According to SevenNet-0 (machine-learned potential), FeIr2Co (Pmmn) (under biaxial strain of +2% in the (001) plane, other dimensions fixed) has an energy relative to the unstrained cell of 16.63 meV/atom and a mean in-plane stress, positive in tension of 9.972 GPa.